Simulation summary

We ran PBEsol on In$_4$N$_2$PAs (Cm) and found that its heat of formation is 0.11 eV/atom. When lanthanum gallium aluminum germanide (La$_2$GaAl$_2$Ge) (P-6m2) is calculated with LAK, the electronic DOS in a window of about ±0.2 eV centered on the Fermi energy is 0.381 states/eV per atom. When LiSe$_5$S$_3$ (P1) is calculated with PBEsol+D3(BJ)+SOC, the theoretical E$_g$ is 0.00 eV. We ran r²SCAN on Ta$_2$Nb$_2$CN (P3m1) (-1% biaxial strain in the (0001) plane) and found that its minimum optical phonon frequency ω$_{min}$ at the Γ point (imaginary modes negative) is 74.17 cm⁻¹.